{"compound": "SiBrI2* → SiBrI* + I* on the Sc/Si-terminated ScSi(010) surface (lattice constants c < a < b)", "method": "RPBE//rev-vdW-DF2", "remark": "not checked against measurements", "ΔE of reaction with adsorbates at infinite separation [eV]": -1.20}
{"compound": "the reaction SiHN(CH3)2* → SiN(CH3)2* + H* on Si/Ti-terminated Ti5Si3(0001)", "method": "r2SCAN+rVV10//rev-vdW-DF2", "remark": "not checked against measurements; run without spin, with rev-vdW-DF2's change with spin added; the program warned about an electronic state", "ΔE of reaction with adsorbates at infinite separation [eV]": -0.64}